Calculated properties

- InSiTe3 [R-3], light: sun, lifetime: 1, gap: HSE06, bands: semilocal: AMSET (on r²SCAN's bands) electron mobility in the cell 82.8 cm²/(V s), μ_p in the cell 103.5 cm²/(V s)
- RbLiZn₂O₃ [P4₂/mnm]: hybrid DFT (HSE06) calculated band gap 3.6 eV
- Cs₄Fe₂O₅ [C2/c]: r²SCAN+U formation energy -1.7 eV/atom
- (010) Zn₁₆VW₇O₃₂ surface [C2]: DFT (r2SCAN) surface energy per unit area 0.3 J/m²
- Sc2AlH2 [I4/mmm]: DFT (r2SCAN) G 55 GPa, Young modulus 136 GPa
- 2H-SnS2 [P-3m1]: rev-vdW-DF2 formation energy -0.4 eV/atom; vs experiment: formation enthalpy -168 kJ/mol (trigonal)
- Ag₄NiIr₃(SO₄)₈ [P1̄]: r²SCANh (remark: the magnetic order is undecided) maximum on-site magnetic moment 1.74 μB, magnetisation μ_0M 0.02 T
- (110) chalcopyrite copper gallium ditelluride surface: r²SCAN+rVV10 semi-local DFT electron affinity (EA) 3.98 eV, IE (semilocal DFT) 4.76 eV
- (101̄) Ti₆N₅ surface [C2/m]: DFT (r2SCAN) WF 3.0 eV
- Ti₄BeN₂ [Cmcm]: DFT (PBEsol) magnetic moment 0.0 Bohr magnetons per atom
- CoIr [I4₁/amd]: DFT (r2SCAN) cell volume per atom 13 Å³/atom
- LTO La₂NiO₄: r²SCAN+U lowest zone-centre optical mode frequency 65 cm-1
- LiBaP [P6₃/mmc]: hybrid DFT (HSE06) cell volume per atom 25 Å³/atom
- Ti₇V₁₆WO₃₂ [I4̄2m]: r²SCAN+U G 63 GPa, Young modulus 170 GPa
- Li₂SnSe₃ [Cc], element: H: the filling of voids (r²SCAN+rVV10) hydrogen atoms accommodated per host formula unit 1
- (100) Sr₃Nb₄O₁₂ surface [Im3̄m]: DFT (r2SCAN) r2SCAN E_ads(CH₄, molecular) -0.20 eV
- Fe₇Rh [Im3̄m]: DFT (r2SCAN) cell volume per atom 12 Å³/atom
- La₃Tl [Pm3̄m]: DFT (r2SCAN) B_0 36 GPa
- (101̄) monoclinic double perovskite Sr₂SmNbO₆ surface: HSE06, as a correction to r²SCAN (remark: about 1.2 eV less on a face of like energy; 4f levels left out) HSE06 electron affinity 1.75 eV, HSE06 ionization potential of the most stable surface 6.59 eV
- Cu₈Zn₁₆Al₇BS₃₂ [I4̄2m]: B3LYP magnetic moment 0.0 Bohr magnetons per atom
- (101̄1) Y₃GaN₂ surface [P6₃/mmc]: DFT-LDA surface energy per unit area 1.4 J/m²
- ordered Sr₀.₈₇₅Ca₀.₁₂₅Al₂Si₂O₈ [P3̄]: DFT (r2SCAN) formation energy -3.3 eV/atom
- ZnIn₂TeS₃ [Pm], orbitals: In S Te Zn: r²SCAN+rVV10 relative S-p weight at the conduction band edge of the isolated layer 20 %, proportion of tellurium s states at the bottom of the conduction band of a free-standing single layer 0.00 %, relative Te-p weight at the conduction band edge of the isolated layer 5 %, proportion of zinc s states at the bottom of the conduction band of a free-standing single layer 8 %, Zn d character at the conduction band minimum of the free-standing monolayer 0.00 %
- Ti₄AlGe₇ [I4̄m2]: DFT (PBEsol) magnetic moment 0.0 Bohr magnetons per atom